With BEEF-vdW, we obtain for RhNiAgRu3 (space group Amm2) a V/N of 14.4 Å³ per atom.

With PBEsol, we obtain for AlC₄F₂O₂ (space group P1̄, no. 2) (at the lattice parameters of TlC₄O₂F₂) a mean nearest-neighbour distance of 1.387 Å and a ⟨d⟩ from the Al site to its 10 NNs of 2.982 Å.

With r2SCAN, we obtain for Mn13Co2 (space group C2/m) (remark: doubtful) a magnetic moment of 1.27 Bohr magnetons per atom.

Calculations on Ta9Ir (space group C2/m) (+2% uniaxial strain along [010]) with PBEsol yield a density of states within about 0.2 eV of the Fermi energy of 0.892 states/eV per atom, a strain energy of 4.034 meV per atom and a σ_uniaxial (tensile > 0) of 3.870 GPa.

Calculations on AuO₆ScSr₂ (space group Fm3̄m, no. 225) (at 3 GPa) with HSE06+BSE yield an exciton binding energy (lowest direct state) of 0.906 eV.

Calculations on BaO₃Sb (space group C2/m, no. 12) with rSCAN (remark: doubtful) yield a conduction-band effective mass of 0.28 mₑ.

Calculations on Ru4PtNi (space group Pm) (Pm order) with optPBE-vdW yield a density of states within about 0.4 eV of the Fermi energy of 1.188 states/eV per atom.

With PET-MAD-S 1.6+D3(BJ) (machine-learned potential), we obtain for carbon ditelluride (CTe₂) (space group Pbcn, no. 60) (at 2 GPa) a minimum optical phonon frequency ω_min at the Γ point (imaginary modes negative) of -47.03 1/cm.

With GW (G0W0@PBEsol), we obtain for C₁₄H₈S₂ (space group P2₁/c, no. 14) (at 2 GPa) a computed smallest direct gap of 3.772 eV.

With SevenNet-l3i5 (machine-learned potential), we obtain for ClO₄Sb₂Sm (space group P4/mmm, no. 123) an enthalpy of formation of -2.00 eV/atom.

With PET-OMat-S (machine-learned potential), we obtain for AgIr₂Rh₃ (space group P3m1, no. 156) a Voigt–Reuss–Hill shear modulus of 85.51 GPa, a polycrystalline Young's modulus (Hill) of 227.2 GPa, an elastic modulus C11 of 393.0 GPa, an elastic modulus C12 of 152.6 GPa, an elastic modulus C13 of 137.5 GPa and an elastic modulus C33 of 354.2 GPa.

Calculations on VCuAl (space group P4/nmm) (-0.5% biaxial strain in the (100) plane) with PBEsol yield a V/N of 13.0 Å³ per atom.

Calculations on Hg₂S₄Si (space group I4̄2m, no. 121) with MACE-MPA-0 (machine-learned potential) yield an enthalpy of formation of -0.36 eV/atom.

Calculations on K₂MgP₂Rb₂ (space group R3̄m, no. 166) with PBEsol yield a K_0 of 15 GPa.

Calculations on MgSe₃Sn₂ (space group C2/m, no. 12) (chemically ordered, C2/m) with MACE-MPA-0 (machine-learned potential) yield a V/N of 25.8 Å³ per atom.

With r2SCAN, we obtain for PbPt₇ (space group Fm3̄m, no. 225) a K_0 of 230 GPa.